Simulation summary

Calculations on PF3⁻ loss from Co(PF3)2⁻ to form Co(PF3) in the gas phase with ωB97M-V//ωB97X-D3(BJ) (remark: not checked against measurements; the double hybrid and the other functionals disagree; a ground state's spin is unsure; spin-contaminated) yield a dissociation energy at 0 K of 2.81 eV. Calculations on ZrCl3(NSi2H6)⁻(g) → ZrCl2(NSi2H6)(g) + Cl⁻(g) with ωB97M-V//ωB97X-D3(BJ) (remark: not checked against measurements) yield a dissociation energy at 0 K of 2.84 eV.